First-principles data

tetragonal KN3
functional: DFT-r2SCAN
ΔHf: -0.19 eV atom⁻¹
experiment: formation enthalpy = -0.33 kcal/mol

ScMgIn(11-20) (P-62m, hexagonal)
functional: DFT-r2SCAN
E_surf: 1.12 J m-2

Gd3GaO6 (Cmc21)
functional: DFT-HSE06
computed minimum vertical gap between the valence and conduction bands: 5.41 eV
computed band gap with SOC: 5.24 eV

Ti3GeN (Cmcm, orthorhombic)
functional: DFT-r2SCAN
ρ: 5.72 g/cm³
E_hull (compound itself excluded from the hull): -36 meV/atom
E_coh per atom: 5.81 eV atom⁻¹
density of states at the Fermi energy: 0.47 per eV per atom

Sb2Se2S (Pnma, orthorhombic)
functional: r2SCAN+rVV10
incompressibility: 25 GPa

alpha-Pt12Si5(001)
functional: DFT-r2SCAN
E_surf: 1.68 J m-2

Ta2C (Pbcn, orthorhombic)
functional: PBEsol+DMFT at 600 K with a fixed double counting, paramagnetic
gap in the paramagnetic DMFT spectral function: 0.0 eV
mass enhancement m*/m from DFT+DMFT: 1.06
DMFT Sommerfeld coefficient Cel/T per formula unit: 2.3 mJ/(mol K²)
highest DMFT-calculated instantaneous local moment along the quantization axis: 1.65 μ_B
largest long-lived local moment along one axis in paramagnetic DMFT: 0.00 μ_B
experiment: Ta2C (hexagonal L'3 type, P63/mmc): band gap = 0 eV (a metal, no gap)

NaCaBN2 (I-4m2)
functional: DFT-HSE06
computed minimum vertical gap between the valence and conduction bands: 3.25 eV